Calculated properties

Compound	Space group	Case	Theory	Remark	Work function [eV]	expt.
monoclinic aluminum antimonide (AlSb)	Cm	(010) facet, thickness t = 6.4 Å	DFT-r2SCAN	-	4.08	AlSb (zincblende, F-43m): work function = 4.86 eV
rhombohedral Co$_3$Rh$_2$	R-3m	(10-11) facet, thickness t = 11.2 Å	DFT-PBEsol	-	4.72	-
orthorhombic AuScY$_2$	Imm2	(010) facet, thickness t = 7.6 Å	DFT-PBEsol	-	3.50	-
tetragonal tin monoselenide (SnSe)	I4/mmm	(110) facet, thickness t = 12.1 Å	DFT-PBEsol	-	4.21	SnSe (Pnma): work function = 3.9 eV
Y3Pd2Al	P4/mmm	(110) surface, 9.8 Å film	DFT-PBEsol	-	3.33	-
rhombohedral VMgN$_2$	R-3m	(10-10) facet, thickness t = 4.2 Å	DFT-PBEsol	-	4.37	-
Ag$_2$Au$_8$Sc	-	(100) film, thickness ≈ 14 Å, indices referred to the ordered cell, Li substituted for the outermost Ag	DFT-r2SCAN	-	3.52	-
Zr2C	R-3m	(11-20) surface, 5.0 Å film	r2SCAN+rVV10	-	3.21	-
ScZrIn	-	(100) film, about 8 Å thick, with Pb for the outermost In	HISS+SOC	-	3.18	-
tetragonal Ga$_2$ZrHf	I-4m2	(100) facet, thickness t = 9.6 Å	MGGAC	-	4.10	-
Sc4SiPS2	I-4m2	(100) surface, 13.1 Å film	DFT (LDA)	-	3.99	-
monoclinic Fe$_2$Ca$_2$Ge$_2$N	C2/m	(010) facet, thickness t = 9.8 Å	DFT-r2SCAN	-	3.80	-
tetragonal SnTi$_3$	I4/mmm	(100) facet, thickness t = 6.0 Å	optPBE-vdW	-	4.21	-
HfNAt	-	C substituting for N in a sheet, 1 in 8	SOGGA	doubtful	5.02	-
monoclinic Ca$_3$Sr$_2$Ba$_4$	C2/m	(100) facet, thickness t = 9.4 Å	MS1	-	2.23	-
NiMoB$_2$	-	(001) film, thickness ≈ 13 Å, indices referred to the ordered cell, Co substituted for the outermost Ni	DFT-HSE06	doubtful	4.35	-
rhombohedral Bi$_2$BaLi$_4$	R-3m	(10-10) facet, thickness t = 4.2 Å	r2SCAN+D3(BJ)	doubtful: the cells may differ in a second way, such as a distortion that only some of them made, so their differences needn't come from the stated change	2.45	-
trigonal AlGa$_2$Pt$_2$	P-3m1	(0001) facet, thickness t = 10.3 Å	HSE12	-	4.33	-
triclinic InCu$_4$Pd$_7$	P-1	(001) facet, thickness t = 19.8 Å	optPBE-vdW	-	5.12	-
tetragonal Au$_4$Mg$_5$Ge	P4/mmm	(101) facet, thickness t = 9.5 Å	v2-sregTM	-	3.82	-
InPd$_7$	-	(100) film, thickness ~8 Å, Cd replacing the outermost In atoms	DFT-HSE06	-	4.97	-
cubic SnIrHf	F-43m	(110) facet, thickness t = 6.7 Å	DFT-r2SCAN	-	4.19	-
tetragonal IrSrBN	P4/nmm	(100) facet, thickness t = 16.9 Å	HSE12	-	3.71	-
cubic Sc$_6$Mg$_2$N	Fm-3m	(111) facet, thickness t = 10.4 Å	HISS	-	4.10	-
tetragonal Zn$_2$PdZr$_3$	P4/mmm	(101) facet, thickness t = 12.5 Å	DFT-PBEsol	-	4.01	-
TaMoSi	-	(010) film, about 12 Å thick ({100} on the underlying tetragonal axes), with Nb for the outermost Ta	DFT-PBEsol	-	3.89	-
tetragonal Cr$_2$YbSi$_2$	I4/mmm	(100) facet, thickness t = 7.4 Å	mBEEF	doubtful	4.18	-
monoclinic ZnTi$_8$Sb$_2$	C2/m	(100) facet, thickness t = 13.5 Å	DFT-r2SCAN	-	4.15	-
hexagonal GaCo$_3$Mg$_2$	P6$_3$/mmc	(10-10) facet, thickness t = 8.4 Å	DFT-HSE06	doubtful	3.52	-
tetragonal MoNb	P4/nmm	(100) facet, thickness t = 6.8 Å	DFT-HSE06	-	4.62	-
SrAgIn2	R-3m	(11-20) surface, 4.7 Å film	DFT-PBEsol	-	3.76	-
monoclinic Sn$_2$Au$_4$La$_3$	C2/m	(010) facet, thickness t = 7.0 Å	DFT-HSE06	-	3.66	-